First-principles data

1. CoCl3 (C2/m), sheet, 3 layers: rVV10 E_vac − E_CBM 5.71 eV
2. InAlSe2(1 0 0) surface (P-1, No. 2), 9.9 Å thick layer: HSE E_vac − E_CBM 3.48 eV
3. Cs2TeO2F4(0 1 0) surface (C2/m, No. 12), 9.4 Å thick layer: GGA-PBEsol E_vac − E_CBM 3.26 eV
4. MgZn3Te4(11-20) surface (P3m1, No. 156), 4.3 Å thick layer: GAM E_vac − E_CBM 2.97 eV
5. strontium trisulfide (SrS3) (Aea2, No. 41), (0 1 0) slab, 8.1 Å thick layer: DFT-LDA E_vac − E_CBM 3.77 eV
6. SnAt2 (P63mc, No. 186), ultrathin sheet, 1 ML: N12-SX E_vac − E_CBM 3.43 eV
7. NaMoF6(0 0 1) surface (Fm-3m, No. 225), 8.3 Å thick layer: r²SCAN E_vac − E_CBM 5.58 eV
8. Mg2BrI3 (Pm, No. 6), ultrathin sheet, 3-layer: rVV10 E_vac − E_CBM 3.10 eV
9. Ba2FeBiO6 (Fm-3m), (110) surface, 8.7 Å film: r2SCAN+rVV10 (remark: not the ground state) E_vac − E_CBM 4.13 eV
10. Ac2SiBr2 (P-3m1, No. 164), ultrathin sheet, 1 ML: HSE06+D3(BJ) E_vac − E_CBM 3.97 eV
11. CaGe2P2 (R-3m, No. 166), ultrathin sheet, 1 ML: HSE E_vac − E_CBM 3.60 eV
12. AsSBr (P21/m, No. 11), ultrathin sheet, 2-layer: HSE06+D3 E_vac − E_CBM 4.58 eV
13. Cs3H2F (I4/mmm), (100) surface, 6.5 Å film: DFT-LDA E_vac − E_CBM 0.84 eV
14. BaMgS2 (Pnma), (001) surface, 20.7 Å film: HSE E_vac − E_CBM 3.19 eV
15. Fr2TlRhF6(1 1 0) surface (Fm-3m, No. 225), 13.1 Å thick layer: HSE E_vac − E_CBM 2.25 eV
16. gallium monoxide (GaO) (Immm, No. 71), (0 1 0) slab, 4.0 Å thick layer: PBEsol+D3 E_vac − E_CBM 3.12 eV
17. Na3Ba3AsSb2, (10-10)-cut slab, around 7 Å in thickness, indices relative to the ordered structure's axes: HSE12 E_vac − E_CBM 2.32 eV
18. SnGeO3 (P21/c, No. 14), ultrathin sheet, 2-layer: r²SCAN E_vac − E_CBM 3.57 eV
19. Cs2LiSb (Cmcm), (010) surface, 13.1 Å film: SG4 E_vac − E_CBM 2.17 eV
20. BaGeAs2(1 1 0) surface (I-42d, No. 122), 7.9 Å thick layer: HSE E_vac − E_CBM 2.53 eV
21. FrLiPo (P4/nmm), (100) surface, 15.4 Å film: HSE E_vac − E_CBM 2.19 eV
22. Mg2SeI2 (P-3m1, No. 164), ultrathin sheet, 1 ML: rVV10 E_vac − E_CBM 3.74 eV
23. TiS3, neutral Ti-on-S antisite (4-fold site) in a sheet, 32-atom cell: HSE (remark: doubtful) E_vac − E_CBM 5.70 eV
24. NaBi2NbO6(0 1 0) surface (P21/c, No. 14), 12.1 Å thick layer: GAM E_vac − E_CBM 2.91 eV